Calculated properties

| Crystal | Space group | Case | Method | Result |
|---|---|---|---|---|
| NaTl$_{3}$Be$_{2}$F$_{8}$ | P-3m1 | - | r2SCAN meta-GGA | electrons per atom (filled shells, Tl 6s) 1.8; band centre from the valence band top (filled shells, Tl 6s) -1.84 eV; electrons per atom (filled shells, Tl 6p) 0.4; band centre from the valence band top (filled shells, Tl 6p) -3.16 eV; electrons per atom (filled shells, F 2p) 5.6; band centre from the valence band top (filled shells, F 2p) -2.90 eV |
| ZrIr$_{2}$In$_{7}$ | I4/mmm | - | r2SCAN meta-GGA | wavelength (dip in reflectance) 420 nm; reflectance (dip in reflectance) 47 % |
| La$_{3}$RhGa$_{3}$Ge$_{2}$ | P-62m | - | r2SCAN meta-GGA | mean Bader charge (La) 1.40 e; mean Bader charge (Rh) -1.12 e; mean Bader charge (Ga) -0.14 e; mean Bader charge (Ge) -1.33 e |
| Sr5Se7 | P-1 | - | r²SCAN+rVV10 shifted to the HSE06 gap | refractive index at long wavelengths 2.28; electronic permittivity 5.19; refractive index at 589 nm 2.48; birefringence at long wavelengths 0.453; birefringence at 589 nm 0.670; onset of direct absorption at 1 per μm 2.62 eV |
| Hf$_{3}$RhPd$_{2}$Al$_{3}$ | P-62m | - | r2SCAN meta-GGA | wavelength (dip in reflectance) 470 nm; reflectance (dip in reflectance) 41 % |
| KFeMo$_{2}$O$_{8}$ | C2/c | - | r²SCAN+U | mean Bader basin volume (K) 19.5 Å³; mean Bader basin volume (Fe) 7.4 Å³; mean Bader basin volume (Mo) 11.3 Å³; mean Bader basin volume (O) 17.8 Å³ |
| YSiS3 | P21/c | - | r²SCAN with spin–orbit coupling | valence spin splitting 0.00 meV; valence spin splitting coefficient α 0.00 eV Å; conduction spin splitting 0.00 meV; conduction spin splitting coefficient α 0.00 eV Å |
| La$_{2}$O(CN$_{2}$)$_{2}$ | C2/c | - | r²SCAN with spin–orbit coupling | valence spin splitting 0.00 meV; valence spin splitting coefficient α 0.00 eV Å; conduction spin splitting 0.00 meV; conduction spin splitting coefficient α 0.00 eV Å |
| C$_{5}$H$_{6}$Br$_{2}$S$_{5}$ | P-1 | - | r²SCAN+rVV10 | bulk over shear modulus 1.82; longitudinal sound speed 2.77 km/s; transverse sound speed 1.56 km/s; mean sound speed 1.74 km/s; Debye temperature 207 K; minimum lattice thermal conductivity 0.53 W/(m K) |
| Cs$_{4}$MnSbCl$_{12}$ | P4/mmm | Sb-121 Mossbauer data | r²SCAN+rVV10 | isomer shift against InSb (Sb) 3.67 mm/s; quadrupole coupling (Sb) 1.35 mm/s; field gradient Vzz (Sb) -3.09 ×10²¹ V/m²; field gradient's asymmetry (Sb) 0.00 |
| A15 Mo$_{3}$Pt | - | - | r2SCAN meta-GGA | states at the Fermi level per eV per atom of its element (Mo 4d) 0.97; states at the Fermi level per eV per atom of its element (Pt 5d) 0.59 |
| K$_{2}$TeBr$_{2}$Cl$_{4}$ | I4/m | - | r²SCAN+rVV10 | formation energy -1.40 eV per atom |
| Cs(O2)4 | C2/m | - | r2SCAN meta-GGA | volume 16.8 Å³ per atom |
| ordered CaGa$_{0.25}$Al$_{0.75}$ | Pmm2 | - | r2SCAN meta-GGA | permittivity at 633 nm (ε1) -7.2; permittivity at 633 nm (ε2) 14 |
| CaFeSbO5 | C2/c | - | r²SCAN+U | largest spin moment within a sphere 3.77 μB |
| LiTl$_{2}$Br$_{3}$ | Pnma | - | r²SCAN+rVV10 | volume 30.5 Å³ per atom |